Computed values

monoclinic HfO2 (space group P21/c, No. 14), Au dopant on a Hf site, charge +2, spin 1/2, about C1 symmetry, nucleus: Hf with 7 O at 2.01 to 2.29 Å, 2.19 Å from the atom with the most spin, mean of 2 alike / DFT-HSE06 (remark: the isotropic part lacks core polarization) / ¹⁷⁷Hf A-tensor eigenvalue of smallest magnitude: -13.3 MHz / ¹⁷⁷Hf A-tensor eigenvalue of intermediate magnitude: -14.9 MHz / principal component of A(¹⁷⁷Hf) with the largest absolute value: -16.3 MHz